Simulation summary

crystal & space group & case & functional & remark & result & expt. \\
\hline
rutile MgF2 & P42/mnm & (101) surface, 12.8 Å film & LDA & - & calculated band gap 5.95 eV & bulk MgF2 (P42/mnm): band gap 12.2 eV \\
PdPt5AlIn & Immm & - & SCAN+rVV10 & - & volume 14.9 Å³ per atom & - \\
Ru3CuAl8 & Immm & (010) surface, 12.5 Å film & BEEF-vdW & - & work function 3.60 eV & - \\
Ti$_{2}$Si$_{5}$C$_{7}$ & R3m & C-site N (NC) (site 6 of 7), N doping level: 3.57% & HSE06 & - & calculated widest gap near the Fermi level 1.292 eV; calculated gap between filled and empty levels 0.000 eV; largest spin moment on one atom 0.159 μB & - \\
AlIrSc$_{2}$ & P4/mmm & neutral Sc antisite on the Al site (ScAl), periodic cell with 32 atoms & r2SCAN & - & density of states within about 0.4 eV of the Fermi level 0.581 states/eV per atom & - \\
BiAsSe$_{3}$ & R3m & - & LDA & - & mean electron mass 0.20 electron masses & - \\
dicopper tin trisulfide & - & slab cut parallel to the (010) plane, slab thickness of about 11 Å, surface indexed in the ordered cell & rev-vdW-DF2 & - & electron affinity 4.88 eV & - \\
Sn$_{2}$ZnFeO$_{6}$ & R3 & neutral Fe monovacancy (VFe), 40-atom host supercell, chemical potentials taken from the elemental phases & BEEF-vdW & doubtful: it includes the strain energy of another functional's geometry & defect formation energy 0.31 eV & - \\
CrRbSe$_{2}$ & P-3m1 & - & r2SCAN & - & volume 25.0 Å³ per atom & - \\
Cu$_{5}$ZrHf$_{2}$ & I4/mmm & - & SOGGA & - & density of states within about 0.4 eV of the Fermi level 0.592 states/eV per atom & - \\
Mn$_{4}$Be$_{3}$Si$_{3}$O$_{12}$S & P-43n & - & LAK & not the ground state & largest spin moment on one atom 4.522 μB & - \\
Ti2WAl & P4/mmm & - & PBEsol & - & density of states within about 0.2 eV of the Fermi level 0.597 states/eV per atom; mean Fermi velocity 3.933 10⁵ m/s; shear modulus (Hill average) 78.42 GPa; Young's modulus (Hill average) 201.0 GPa; elastic constant C11 253.8 GPa; elastic constant C12 118.5 GPa & - \\
copper gallium ditelluride & P3m1 & - & r2SCAN & - & bulk modulus 51 GPa & CuGaTe2 (chalcopyrite, I-42d): bulk modulus 44 GPa \\
In$_{3}$Au$_{12}$Cr & P4/mmm & neutral In monovacancy (VIn) (site 1 of 2), periodic cell with 32 atoms & HSE06 & doubtful & net spin moment of the cell 8.963 μB & - \\
Mg2PdBi & P4/mmm & Li substituting for Mg, 1 in 16 & HSE06 & - & density of states within about 0.4 eV of the Fermi level 0.297 states/eV per atom & - \\
Ga$_{4}$Ni$_{2}$CoCa(11-20) slab & R-3m & 6.0 Å thick film & r2SCAN & - & mean distance to the nearest neighbour 2.467 Å; distance between the film's outermost nuclei 4.248 Å; shortest distance between two atoms 2.340 Å & - \\